First-principles data

- Si vacancy with added 2 H near the interface of amorphous SiO₂ on amorphous InGaZnO₄, at a depth of 1.8 Å in amorphous SiO₂ from interface 1: HISS (remark: one site in one model; includes a wider rearrangement of the stack; not checked against measurements) passivation energy gain relative to 2 free H atoms (positive = bound), for charge +2 both with and without the added atoms 9.51 eV, passivation energy gain relative to 2 free H atoms (positive = bound), for charge +1 both with and without the added atoms 9.19 eV, passivation energy gain relative to 2 free H atoms (positive = bound), for charge 0 both with and without the added atoms 9.08 eV, passivation energy gain relative to 2 free H atoms (positive = bound), for the Fermi level at EV in a-InGaZnO₄ 9.51 eV, energy released on binding 2 free H atoms, for EF at mid-gap of amorphous InGaZnO₄ 9.46 eV
- hydroxylated wurtzite ZnO(0001) (5.6 bridging OH/nm²), C atom (bonded to O and 2 C, and to O of the surface) of intact adsorbed acetylacetone (enol), θ = 0.92 nm⁻²: r2SCAN ΔSCF on r2SCAN+rVV10 geometries (remark: not checked against measurements; the slab has an unscreened polarization field; at best metastable, as a reacted form is lower; a bond of the surface opens) C 1s CLS (ref. C in gas-phase acacH, bonded to O and 2 C, heavy-neighbour distances 1.31, 1.38 and 1.49 Å) -1.84 eV, initial-state part of the C 1s shift (relative to C bonded to O and 2 C in gaseous Hacac, 1.31, 1.38 and 1.49 Å from its heavy neighbours) -0.65 eV, final-state (screening) part of the C 1s shift (relative to C bonded to O and 2 C in gaseous Hacac, 1.31, 1.38 and 1.49 Å from its heavy neighbours) -1.19 eV
- amorphous phase of HfSiO₄, reaction Hf-O + H2S → Hf-SH + H-O of one molecule with one Hf-O bond, for a single typical 2.07 Å bond, target Hf 6-fold coordinated by O, leaving O attached to 1 Si and 2 Hf at 100° and 141° to the bond: rev-vdW-DF2 on r2SCAN+rVV10 geometries (remark: barely checked against measurements; a learned potential made the glass; probably about 0.2 eV too low, to judge by coupled cluster on molecules; the search is unsure in glasses with a metal; the attacked bond doesn't fully break) barrier height ΔE‡ relative to the infinitely separated molecule and glass 1.88 eV, activation energy relative to the molecule's lowest-energy state next to the bond 0.62 eV
- cubic diamond (C), vacancy-mediated In diffusion on the C sublattice, path: the lowest for long-range travel, charge -2: HSE (remark: depends on the cell's size) activation barrier for hopping 10.46 eV